Simulation summary

Within PBEsol, CuPtSn8 (C222) is found to have a ΔEf of -0.18 eV per atom.
AgCuGa2Te3S (Cm, no. 8) (-1.5% equibiaxial strain in (001)) was studied in r2SCAN, where its computed band gap equals 0.15 eV.
Within PET-OMat-S (machine-learned potential), Ti2V4CN5 (P3m1, no. 156) is found to have a volume per atom of 9.1 Å³ per atom.
Within HSE06, HfZr2Al (P4/mmm) is found to have a ΔEf of -0.26 eV per atom.
Within vdW-DF2, BaRaCaSeO6 (F-43m, no. 216) is found to have a volume per atom of 15.4 Å³ per atom.
MnFeCo2Ni8 (Fmm2, no. 42) was studied in PBEsol, where its volume per atom equals 10.6 Å³ per atom.
Within PBEsol, Ir2CoNi (C2/m, no. 12) (under uniaxial strain of -0.75% in the [100] direction) is found to have a volume per atom of 12.4 Å³ per atom.
CaSc2TiO6 (R3, no. 146) was studied in HSE12, where its computed band gap equals 5.74 eV.
2H-InAs (under uniaxial strain of +2% in the [11-20] direction) was studied in LDA, where its strain-induced change in total energy equals 2.377 meV atom⁻¹ and its uniaxial stress (tension positive) equals 1.435 GPa.
TaW3Mo4 (Pmmm, no. 47) (+0.75% equibiaxial strain in (100)) was studied in PBEsol, where its min. optical phonon freq. at Γ (imag. as negative) equals 98.68 cm-1.
Within PET-OMAD-S (machine-learned potential), BaRh2AsP (I4mm, no. 107) is found to have a volume per atom of 20.0 Å³ per atom.
Within r2SCAN, NbRh2 (Fd-3m, no. 227) is found to have a min. optical phonon freq. at Γ (imag. as negative) of -124.8 cm-1.